Crystal	Space group	System	Method	Remark	Surface energy [J/m^2]
AlWCN	No. 186	(10-12) facet	r²SCAN	may be polar	3.0